Within HSE, Si-site Ag (AgSi) in zinc-blende SiGe (an ordered alloy, charge +1, spin 1, about Cs symmetry, nucleus: Ge with 4 Si at 2.40 Å, 3.84 Å from the atom with the most spin, mean of 2 alike) (remark: the isotropic part lacks core polarization) is found to have a germanium-73 hyperfine tensor eigenvalue closest to zero of -2.47 MHz, a ⁷³Ge hyperfine principal value A2 (ordered by magnitude) of -2.56 MHz and a largest-magnitude principal value of the ⁷³Ge hyperfine tensor of -5.85 MHz.
Within r²SCAN, the H–As complex (H_i–As_Ga) in zinc-blende GaAs in F-43m (spin magnetic moments of 1 and 0 μB in charge states 0 and -1, respectively) (remark: one charge is never the lowest (negative U); such values missed their lab check) is found to have a Franck–Condon shift dFC in charge state 0, from the geometry of charge state -1 of 0.09 eV, a dimensionless Huang–Rhys coupling constant S for the defect relaxing in charge state 0 from its charge -1 geometry of 4.2, an effective phonon frequency ħΩ for charge state 0 in the 0/-1 configuration coordinate diagram of 20 meV, a Franck–Condon shift dFC in charge state -1, from the geometry of charge state 0 of 0.09 eV, a dimensionless Huang–Rhys coupling constant S for the defect relaxing in charge state -1 from its charge 0 geometry of 4.2 and an effective phonon frequency ħΩ for charge state -1 in the 0/-1 configuration coordinate diagram of 20 meV.
Within r2SCAN+rVV10, Zn,W-codoped polar orthorhombic ZrO2 (Pca2₁) with 3.12% Zn and 3.12% W on the cation sites (no applied stress, one quasirandom Zr30ZnWO64 supercell, lowest-energy route found for polarity inversion of 32 f.u., path unconstrained) (remark: not checked against measurements) is found to have a switching barrier Eb of 18.5 meV per formula unit.
Within G0W0@ωB97X-D3(BJ)//ωB97X-D3(BJ), gaseous Ni(CO) (name: carbonylnickel) (remark: not checked against measurements) is found to have a binding energy of occupied level 7, counted from the highest, with levels of like energy grouped of 34.1 eV.
N-doped amorphous Ga-Zn-O (one N_O, Ga:Zn = 5:1) (3-fold O site, pre-defect bonds to Ga of 1.84/1.88/1.90 Å) was studied in r²SCAN (remark: a learned potential made the glass; not checked against measurements, and a related check on crystals missed; one site in one model), where its energy change on filling the oxygen vacancy from ½N2 (charge 0 before and -1 after, Fermi level at the conduction band edge, negative if favourable) equals -1.00 eV and its energy change on filling the oxygen vacancy from ½N2 (charge +2 before and -1 after, Fermi level at the conduction band edge, negative if favourable) equals -1.82 eV.
Within r2SCAN+rVV10, the band of the Sn-O stretch of O bonded to Hf and two Sn (mixed with the skeletal bend at Hf bonded to three Cl and three O; skeletal bend at Sn bonded to six O; one mode per cell) at the reacting site after the step HfCl4 → HfCl3* + Cl* on bare (110) surface of rutile SnO2 (A_cell = 1.3 nm²) (remark: the product may have lower forms) is found to have a d_avg of the bonds involved in the stretching mode of 2.121 Å and a bond-projected interatomic force constant in Cartesian coordinates of 5.9 eV/Å².
Al-site Au (AuAl) in w-AlN (charge 0, spin 1, about C1 symmetry, nucleus: Au with 4 N at 2.11 to 2.18 Å, part of the defect and with the most spin) was studied in DD-PBE0 on HSE06 geometries (remark: transition-metal guests' couplings missed their lab check; the orbital term is left out, and may be large), where its ¹⁹⁷Au isotropic hyperfine coupling constant equals -103 MHz and its b(¹⁹⁷Au) (A∥ = A_iso + 2b) equals -6.04 MHz.
Within r2SCAN-D4/SMD//B3LYP-D4, the etch reaction of Ge(GeH3)3-GeH3 with N(CH3)4⁺/OH⁻ (germanium cluster model, Ge-Ge bond breaking, aqueous) (3 extra explicit H2O, [preassociated etchant] = 1 M, direct route, no adduct) (remark: this method missed its lab check) is found to have a ΔG of the reactant complex vs. separated reactants (25 °C) of 25.3 kJ/mol, a Gibbs free energy change from the separated reactants to the bond-cleaved intermediate bearing a new group on the central atom at 25 °C of 90.5 kJ/mol, a ΔG(separated reactants → TS2) at 25 °C (H transfer) of 98.5 kJ/mol and a relative Gibbs energy of the post-reaction complex (25 °C, separated reactants as zero) of 42.3 kJ/mol.
Within ωB97M-V//ωB97X-D3(BJ), gaseous Ru(CH3O)2F3 (remark: a ground state's spin is unsure) is found to have a 2S+1 (ground state) of 2.
The F–In complex (F_i–In_Ga) in wurtzite GaN in P63mc (charge -1, atom: In with 4 N at 2.12 to 2.13 Å and 1 F at 2.48 Å, part of the defect) was studied in r2SCAN ΔSCF (remark: such values missed their lab check, which had only other elements), where its In 3d binding energy minus that of indium substituting for gallium in charge state 0 equals -0.38 eV, its In 3d BE shift due to initial-state effects, relative to the In-on-Ga defect at q = 0 equals -0.39 eV and its final-state component of the In 3d CLS (vs. In_Ga with q = 0) equals 0.01 eV.
The etch step (*O)SiF3 + HCl(g) + NH3(g) → *OH + NH3(g) + SiClF3(g) (HCl breaking the last Si-O back bond, with NH3 as the proton's relay; once the site has reacted with 2 HF) on amorphous SiO2 with 4.1 OH per nm² (at the Si that starts bonded to F at 1.56, F at 1.57, F at 1.57 and O at 1.60 Å, whose 1.60 Å bond breaks, 1.45 nm² cell) was studied in HSE06-D3(BJ)//r2SCAN+rVV10 with a ωB97M-V cluster correction (remark: r2SCAN+rVV10 missed its lab check on barriers; a barrierless path may exist; a higher saddle may lie on the way; one patch of a glass that a learned potential made; one site of one small amorphous model; the product is barely a minimum; the saddle covers only a later part of the step; the saddle covers only part of the step; the surface is metastable, as it has a lower form), where its backward activation energy Ea,b (adsorbed products as reference) equals 0.00 eV.
Within r²SCAN, ZrO2:In (Pca2₁, 6.25% cation-site substitution, 1.56% of O sites vacant for charge balance) (film constrained in plane to the (001) net of the polar phase, biaxially strained by 0%, own lowest-energy orientation, alloy modeled by one Zr30In2O63 SQS) (remark: not checked against measurements) is found to have a min(apc, bpc, cpc) of 5.080 Å, an intermediate pseudo-cubic cell parameter of 5.114 Å and a maximum pseudocubic lattice parameter of 5.285 Å.
Within PBE0-D3(BJ)/SMD//B3LYP-D4, the Ge–O bond-breaking reaction between the F⁻ ion and Ge(OH)3-OH under aqueous conditions (explicit solvation by 3 further H2O, 1 mol dm⁻³ etchant, by an associative mechanism) (remark: this method missed its lab check; the change with temperature is unreliable) is found to have a log10 k (Eyring, per bond, k in s⁻¹, 80 °C, 1 M etchant) of 1.4.
the aqueous conversion of [Au(C3H2O4)2]⁻ (square planar, singlet, ligand bound by 4 carboxyl O) to [Au(C3H2O4)(C3H3O4)(OH)]⁻ (square planar, singlet, ligand bound by 3 carboxyl O, protonated at carboxyl O) (balanced by liquid water; ligand, in any protonation state: malonate) was studied in PBE0-D3(BJ)/SMD//B3LYP-D4 with no outer waters (remark: not checked against measurements), where its standard Gibbs energy change at 25 °C equals 8.9 kJ/mol.
Within rev-vdW-DF2//r2SCAN+rVV10, Ta(NtBu)(NEt2)3 adsorbed on a free monolayer of h-BN (coverage 0.74 per nm², intact) (remark: not checked against measurements) is found to have an electronic adsorption energy ΔE_ads, exothermic negative of -0.93 eV.
The etch step (*Si)SiCl3 + H2O(g) → *SiH + SiCl3(OH)(g) (H2O breaking the last Si-Si back bond; once the site has reacted with 2 Cl2) on Si(100)-(2×1), with one Cl on each dimer atom (1.18 nm² cell) was studied in r2SCAN+rVV10 (remark: includes the strain of a crowded layer; its k-points omit Γ, so the gap may be too wide), where its position of the slab's highest filled level prior to reaction, with the vacuum level set to zero equals -6.32 eV and its energy of the lowest unoccupied state of the initial slab, referenced to vacuum equals -4.66 eV.
a freestanding Hf0.5Zr0.5O2 membrane with (010) faces and 6 cation layers, derived from the antipolar orthorhombic Pbca polymorph (indices defined for lattice constants 10.0, 5.2, 5.1 Å, hafnium and zirconium occupying alternate planes, double-sided adsorption with 2 HF per side in a 51 Å² cell) was studied in one-shot HSE06 on r2SCAN+rVV10 orbitals and geometries (remark: not checked against measurements; the bare film is only metastable), where its adsorption energy per HF relative to the bare film (negative if favorable) equals -2.468 eV.
gaseous NH2I (name: iodoamine) was studied in binary-encounter-Bethe (BEB) theory on G0W0 levels//ωB97X-D3(BJ) (remark: not checked against measurements), where its Maxwellian-averaged ionization rate coefficient at an electron temperature of 2 eV equals 4e-16 m³/s, its Maxwellian-averaged ionization rate coefficient at an electron temperature of 3 eV equals 2.8e-15 m³/s, its Maxwellian-averaged ionization rate coefficient at an electron temperature of 5 eV equals 1.5e-14 m³/s and its Maxwellian-averaged ionization rate coefficient at an electron temperature of 10 eV equals 6.9e-14 m³/s.
Within rev-vdW-DF2, one palladium atom incorporated substitutionally on the tantalum sublattice 0.9 Å beneath the epsilon-TaN(10-11) surface terminated by nitrogen (remark: this method missed its lab check on pure metals; a host atom moved far off its site) is found to have a Pd_Ta defect formation energy with chemical potentials from solid Pd and solid Ta of 2.05 eV and a seg. energy (ref. like site at depth 3.3 Å, negative favors this site) of -1.56 eV.
the reaction Me-amd* → CH3NC(CH3)NCH2* + H* on Ru(10-15) precovered with 17.7 Si per nm² (1.35 nm² cell, Me-amd: N,N'-dimethylacetamidinate) was studied in harmonic transition-state theory on r2SCAN+rVV10//rev-vdW-DF2 (remark: the same calculation in rev-vdW-DF2 missed its lab check on clean surfaces' barriers; an adsorbed state may be short-lived; the surface itself rearranges; the layer rearranges into a lower form than its reference; the layer is metastable; a lower path, on which other bonds change too, may exist), where its log10(k_rev/s⁻¹) at 300 °C, per site at unit coverages equals -4.5.
Within r2SCAN on r2SCAN+rVV10 geometries, an N atom (in C4H12N2Si; bonded to 2 C and Si; N-C 1.38 to 1.45 Å, N-Si 1.75 Å) of the adsorbed product of the step N-SiH(NMe2)2* + H → N-SiH(NMe2)(NMeCH2)* + H2 (earlier: SiH(NMe2)3 binds at N-H and loses NMe2 as HNMe2) on β-Si3N4 (0001) with surface densities of 6.0 nm⁻² for NH2 and 6.0 nm⁻² for NH (surface coverage 0.67 nm⁻²) (remark: the product may have lower forms) is found to have a ground-state QTAIM charge of N of -1.58 e, a Bader charge on core-ionised N, counting the hole's positive charge of -1.35 e, a local spin magnetic moment on N in the ground state of 0.13 Bohr magnetons, a μ_spin(N) with the core hole of 0.07 Bohr magnetons and an increase in the adsorbate's Bader electron population with the core hole (an overestimate of the charge transfer) of 0.11.
Within HSE, Mn on Si's site in Si2N2O in Cmc21 (charge -1, spin 2, about C1 symmetry, nucleus: Mn with 1 O at 1.81 Å and 3 N at 1.87 to 1.96 Å, part of the defect and with the most spin) (remark: not checked against measurements) is found to have a nuclear quadrupole coupling constant of ⁵⁵Mn of -33.0 MHz and an EFG asymmetry parameter η of 0.83.
gaseous ZnMePh (name: methyl(phenyl)zinc) was studied in G0W0@ωB97X-D3(BJ)//ωB97X-D3(BJ) (remark: not checked against measurements), where its binding energy of occupied level 8, counted from the highest, with levels of like energy grouped equals 13.5 eV, its binding energy of occupied level 9, counted from the highest, with levels of like energy grouped equals 14.2 eV, its binding energy of occupied level 10, counted from the highest, with levels of like energy grouped equals 14.6 eV, its binding energy of occupied level 11, counted from the highest, with levels of like energy grouped equals 15.2 eV, its binding energy of occupied level 12, counted from the highest, with levels of like energy grouped equals 16.4 eV and its binding energy of occupied level 13, counted from the highest, with levels of like energy grouped equals 16.7 eV.
The S–N complex (SC–NC) in 4H-SiC (4H polytype, charge 0, spin 1/2, on the hexagonal site of C and the quasi-cubic site of C, about Cs symmetry, nucleus: Si with 4 C at 1.88 to 1.90 Å, 2.75 Å from the atom with the most spin, mean of 2 alike) was studied in DD-PBE0 on HSE06 geometries (remark: probably depends on the cell's size), where its Voronoi atomic spin population ρ equals 0.059 electrons.